First-principles data

We ran r2SCAN on an O atom (bonded to 2 In and 1 Ga at 1.84 to 2.17 Å) in amorphous ternary oxide containing indium and gallium in a mole ratio of 2 to 1 (pristine structure from quench run 7) (remark: such values missed their lab check; a learned potential made the glass) and found that its C_Q(¹⁷O) is 4.98 MHz and its asymmetry parameter η of the electric field gradient tensor is 0.42.
We ran PBEsol on antisite disorder in Ni3Al (Pm-3m) (long-range order parameter 0.49, where 1 is ordered and 0 random, begun with parallel moments) and found that its RMS atomic displacement from lattice sites is 0.10 angstrom and its peak principal strain w.r.t. the perfect crystal of equal volume, any cell, error up to 2 percentage points is 1.5 %.
When a 2-atom In cluster on bare wurtzite ZnO(10-10) (unreacted with the surface) is calculated with r²SCAN+rVV10 (remark: this method missed its lab check; the heaped form may be barely stable, or a saddle), the energy change on going from the flat-lying to the heaped or upright form is 1.28 eV.
We ran HSE06 on a magnesium–cadmium defect pair (Mg_Ga–Cd_Ga) in gallium mononitride (spin magnetic moments of 1 and 0 μB in charge states -1 and -2, respectively) (remark: the pair isn't bound at some charges; such barriers missed their lab check, and real ones can be far lower) and found that its classical electron trapping barrier from configuration-coordinate potential energy curves, defect charge -1 before capture is 0.92 eV, its nonradiative electron capture barrier in the Marcus approximation, charge state -1 before capture is 1.37 eV and its Marcus barrier height for hole trapping at the defect with charge -2 is 0.23 eV.
When the reaction Si-H* + Si(NMe2)4 → Si-Si(NMe2)3* + HNMe2 (ligand exchange on a hydrogen-ended surface) on H-terminated Si(100)-(2×1) with one H per dimer atom (cell area 1.18 nm²) is calculated with HSE06-D3(BJ)//r²SCAN+rVV10 (remark: not checked against measurements), the ΔE_ads of the pre-reaction complex (negative when bound) is -0.69 eV, the E_rxn (non-interacting reactants to non-interacting products) is -0.16 eV, the reaction energy from isolated reactants to adsorbed products (before desorption) is -0.56 eV and the desorption energy of the gas-phase product is 0.39 eV.
When the AlI3 adsorbate on the IrAl(110) slab with mixed Al–Ir termination and a pre-existing adlayer of 2.9 PF3 units per nm² (supercell area of 1.02 nm²) is calculated with rev-vdW-DF2 (remark: this method missed its lab check on clean surfaces; an adsorbed state may be short-lived; it may split as it lands), the ΔΔE_ads vs. clean surface (positive = weaker binding) is 0.53 eV.
When an ordered monolayer of the sulfonic acid C12H26O3S (R-SO3H → RSO3* + H*, R = dodecyl, H* on a surface anion) on uncoated beta-Ga2O3(010) is calculated with optB88-vdW on rev-vdW-DF2 geometries (remark: not checked against measurements; the uncoated surface has a lower, rebuilt form; a small difference, which magnifies errors), the reaction energy per additional molecule as coverage goes from 1.46 to 2.91 nm⁻² (negative if favourable) is -3.9 eV and the reaction energy per additional molecule as coverage goes from 2.91 to 4.37 nm⁻² (negative if favourable) is -3.9 eV.
We ran PBEsol on HSE06 geometries on a vacancy–hafnium defect pair (V_N–Hf_Al) in aluminium nitride (charge +1, spin 1/2, about Cs symmetry, nucleus: Hf with 4 N at 2.04 to 2.88 Å, part of the defect and with the most spin) (remark: hardly checked against measurements for such a metal; the orbital term is left out, and may be large; the isotropic part lacks core polarization) and found that its ¹⁷⁷Hf Fermi contact hyperfine interaction is 20.4 MHz and its ¹⁷⁷Hf dipolar HFC A_dip (A∥ = A_iso + 2A_dip) is 26.4 MHz.
We ran transition-state theory on RPBE with r²SCAN+rVV10's prefactor on a lone Al adatom at a square-microfaceted A step on Mg(0001) (remark: the same calculation in r2SCAN+rVV10 missed its lab check on barriers; the adatom is metastable, as it's lower once it enters or rearranges the surface; the prefactor is assumed, and may be tenfold off; only a scale, as the barrier is under 3 kT) and found that its kex,down per path (T = 100 °C) is 1.5e+11 s⁻¹, its kex,down per path (T = 250 °C) is 3.4e+11 s⁻¹ and its kex,down per path (T = 400 °C) is 5.3e+11 s⁻¹.
We ran rev-vdW-DF2 on the COOH adsorbate on Ru(10-15) precovered with ethylcyclopentadienyl at an areal density of 1.8 nm⁻² (supercell area of 1.69 nm²) (remark: this method missed its lab check on clean surfaces; the clean surface's cell may differ in width) and found that its ΔΔE_ads vs. clean surface (positive = weaker binding) is -0.10 eV.
We ran r²SCAN+rVV10 on m-ZrO2 in P21/c co-substituted on the anion sublattice by N (1.56%) and F (1.56%) (Zr32O62NF supercell, zero stress) and found that its mean bond distance of N to its bonded neighbours is 2.127 angstrom.
We ran r²SCAN+rVV10 on a surface Au atom (bonded to 9 Au, and to Mo of the adsorbate; 0.1 Å above the adsorbate-free surface's top heavy atom) beside the adsorbed product of the step MoO2Cl2 → MoO2Cl* + Cl* on uncovered (111) face of gold (surface concentration Γ = 0.86 nm⁻²) (remark: the real surface's full reconstruction is left out; the product may have lower forms) and found that its shortest Au–Au bond length is 2.86 angstrom, its longest Au–Au bond length is 2.98 angstrom and its Au–Mo(ads) bond length is 2.74 angstrom.
When interstitial O near the a-Al2O3/a-In3GaZn2O8 interface (site 2.4 Å deep on the a-In3GaZn2O8 side of interface 1, coordination 2 Ga + 1 O for q = +2, 2 Ga + 1 Zn for q = -2) is calculated with HSE06 (remark: one site in one model; the glass itself may hold the carrier; the defect moves or rebonds away from this site; not converged with the cell's size; its depth differs with its charge; this method missed its lab check), the 0/-2 CTL referenced to the VBM of amorphous In3GaZn2O8 is 1.59 eV, the separation between the amorphous In3GaZn2O8 conduction-band edge and the 0/-2 trap level, EC − Et is 0.68 eV, the 0/-2 CTL referenced to the VBM of amorphous Al2O3 is 1.43 eV and the separation between the amorphous Al2O3 conduction-band edge and the 0/-2 trap level, EC − Et is 4.01 eV.
When ZnTe (F-43m) with N on 6.25% of the Te sites (1.1×10²¹ cm⁻³) (periodic array of neutral dopants, at the undoped r2SCAN+rVV10 lattice, no spin-orbit coupling) is calculated with r2SCAN (remark: not checked against measurements), the undoped-host L-valley offset EL − Ec is 0.355 eV.
When a freestanding 0.45 nm thick membrane with (100) surface orientation, made of AlOs (No. 221) (3 atomic planes thick, aluminum outermost on each side) is calculated with r2SCAN (remark: not checked against measurements; the relaxation wasn't fully converged; magnetic here, unlike the bulk, perhaps spuriously), the excess energy with respect to bulk at 0 K with metallic aluminum as the reference for surplus atoms is 0.418 eV/atom and the surface energy per nominal area at 0 K (excess atoms referenced to Al metal) is 1.12 J/m2.
We ran r2SCAN on an O atom (bonded to 1 In, 1 Ga and 1 Zn; 3.32 Å from the defect) at an O vacancy (charge 0; the missing O was bonded to 1 In and 2 Zn; nearest metals Zn at 1.7 Å, Zn at 1.8 Å, In at 1.8 Å, In at 3.2 Å and Ga at 3.5 Å) in amorphous In-Ga-Zn-O (In:Ga:Zn = 3:1:2) (remark: not checked against measurements; a learned potential made the glass; with the core hole its sign may differ) and found that its O 1s binding energy shift in the initial-state approximation, relative to the O mean in the pristine film is -0.07 eV and its change in the atom's initial-state O 1s binding energy on introducing the defect is -0.01 eV.
When cation-codoped polar orthorhombic HfO2 containing Al (6.25% of cation sites) and Nb (6.25% of cation sites) ((001) thin film, in-plane biaxial strain -2%, one Hf28Al2Nb2O64 quasirandom supercell, homogeneous ferroelectric switching along the polar/spacer layer-exchange path) is calculated with LDA (remark: the same calculation in r2SCAN+rVV10 missed its lab check; real films switch at far lower fields), the forward-switching intrinsic Ec, from the steepest gradient of the energy–polarization path is 17.1 MV/cm and the intrinsic coercive field from the maximum slope of the switching path, backward is 16.2 MV/cm.
We ran r2SCAN on cubic BN (F-43m) doped with Si on 1.56% of the N sites (1.3×10²¹ cm⁻³) (neutral dopants in a periodic supercell, lattice constants fixed at the undoped r2SCAN values, 3m site symmetry, without SOC) (remark: not checked against measurements; another form is close in energy, and other methods may prefer it) and found that its calculated centroid of the lowest majority-spin in-gap impurity band above the VBM is 1.21 eV, its calculated E_min(IB, majority spin) − E_VBM for the lowest in-gap impurity band is 0.96 eV, its calculated upper edge of the lowest majority-spin in-gap impurity band above the VBM is 1.50 eV, its occupation of the lowest majority-spin impurity-derived band between the VBM and CBM is 100 %, its Si character of the lowest majority spin in-gap impurity band is 24 % and its share on Si's neighbours of the lowest majority-spin impurity band in the gap is 31 %.
We ran rev-vdW-DF2 on Ti(CH3CH(CH2)O)(CH3CH(CH3)O)3 adsorbed on Si/Ti-terminated Ti5Si3(0001) (remark: the program warned about an electronic state) and found that its adsorbate net charge from Bader charge analysis is -1.35 e, its ΔΦ (after minus before adsorption) at one adsorbate per 1.44 nm² is -1.13 eV and its upper end of the adsorbate's harmonic vibrational spectrum is 3054 cm-1.
When a Zn atom (bonded to 3 O; to 4 O without the defect; 3.70 Å from the defect) at an O vacancy (charge 0; the missing O was bonded to 2 Ga and 1 Zn; nearest metals Ga at 1.5 Å, Ga at 1.6 Å, Zn at 2.4 Å, Ga at 3.3 Å and Zn at 3.5 Å) in amorphous In-Ga-Zn-O (In:Ga:Zn = 1:3:6) is calculated with r2SCAN (remark: such values missed their lab check; a learned potential made the glass), the ⁶⁷Zn C_Q is 54.1 MHz and the asymmetry parameter η of the electric field gradient tensor is 0.37.
When rhenium substituting for titanium (Re_Ti) in rutile titanium(IV) oxide (No. 136) is calculated with r²SCAN with HSE06 band edges (remark: such peaks were too low in GaN), the luminescence band maximum for radiative capture of a hole by the defect with charge +2 is 1.07 eV.
When a t-ZrO2 (101) slab in vacuum (P42/nmc, 6 cation layers) (H2O adsorbed on both surfaces at 2 per 45 Å² each, indexed to lattice parameters 3.6, 3.6 and 5.2 Å) is calculated with r²SCAN+rVV10 (remark: not checked against measurements), the Δd_1,2/d_bulk (cation layers counted from the surface, average of both surfaces) is 2.7 %, the Δd_2,3/d_bulk (cation layers counted from the surface, average of both surfaces) is 0.8 % and the Δd_3,4/d_bulk (cation layers counted from the surface, average of both surfaces) is 0.6 %.
We ran r²SCAN+rVV10 on one HF molecule in Si30B8O72 glass (a borosilicate with cation ratio B:Si = 4:15) (at one cell's bottleneck, in a ring of 8 Si, 2 B and 10 O atoms, centred 2.1 Å from the nearest atom of the undisturbed glass, closest contact H to O 1.46 Å) (remark: the glass is a bond-switching model) and found that its site-to-site jump distance across the barrier is 4.3 angstrom, its max. net displacement of a matrix atom in the diffusion jump is 0.3 angstrom, its ETS − E(shallower site) for that single hop at coarser settings is 0.27 eV and its single-jump Ea from the more stable side (coarser settings) is 0.31 eV.
When titanium substituting for tin (Ti_Sn) in dizinc stannate (No. 91) is calculated with r2SCAN, the Ti–O nearest-neighbour bond length for charge 0 is 1.88 angstrom and the distance of the Ti atom from the lattice site, charge 0 is 0.09 angstrom.
When SiBr2I2 on ZrSi2(021) (axes c < a < b), Si termination is calculated with detailed balance with unit sticking on r²SCAN+rVV10//rev-vdW-DF2 (remark: the same calculation in rev-vdW-DF2 missed its lab check on binding energies; some starts fell apart, so it may be short-lived), the log10 k_des(200 °C) in s⁻¹ is 9.9, the log10 k_des(300 °C) in s⁻¹ is 11.1 and the log10 k_des(400 °C) in s⁻¹ is 11.9.
When interstitial Y in amorphous La2O3 (charge state +3, averaged over cells) is calculated with HSE06 on r²SCAN geometries (remark: not checked against measurements; a learned potential made the glass; a saddle is unconfirmed; the glass settles at the lowest site, which raises the barrier; a lower path may be missing), the migration barrier over 10 Å from the lowest-energy site is 5.84 eV.
When an extra Ru atom in amorphous GeO2 (charge 0, mean over cells) is calculated with HSE06 on r²SCAN geometries (remark: not checked against measurements; a learned potential made the glass; a lower path may be missing), the migration barrier over 10 Å from the lowest-energy site is 2.30 eV.
We ran HISS on yttrium substituting for germanium (Y_Ge) in alpha-quartz germanium(IV) oxide (spin magnetic moments of 1 and 0 μB in charge states 0 and -1, respectively) (remark: the same atoms are lower as another defect; one vibration describes it poorly; from an extrapolated curve; such barriers missed their lab check, and real ones can be far lower) and found that its height of the crossing point above the initial-state minimum in the configuration coordinate diagram, hole capture at q = -1 is 0.34 eV.
When diffusion of the pair of substitutional Ru and a vacancy on Ni sites in bulk CsCl-type NiAl is calculated with r2SCAN (remark: not checked against measurements), the migration energy is 3.53 eV.
When CHCNH2(a) → CHCNH(a) + H(a) on CoSi2(110)-Co/Si is calculated with r²SCAN+rVV10//rev-vdW-DF2 (remark: not checked against measurements), the ΔE_rxn (species adsorbed separately) is 0.36 eV.
We ran RPBE on Ga at the fcc Cu Σ17(410)[001] symmetric tilt grain boundary (areal solute density 1/0.79 nm⁻²) (remark: only its sign in r2SCAN was checked against measurements) and found that its Rice-Wang embrittlement energy per solute atom, signed negative for embrittlers and positive for cohesion enhancers, solute at its lowest-energy site on either fracture surface is -0.23 eV.
We ran HSE06 ΔSCF on r²SCAN+rVV10 geometries on a C atom (in C3H7O; bonded to H, O and 2 C) of reacted AlMe2(OiPr) (split into Al (on N), 2 × CH3 (on Si) and C3H7O (on Si)) on bare β-Si3N4(0001) (coverage 0.67 per nm²) (remark: its lab check passed, but had no case like this; the surface is metastable, as it has a lower form; other products may be lower) and found that its C 1s core-level binding energy (CLBE, from the surface's pre-adsorption vacuum level, aligned to one measured peak) is 292.25 eV.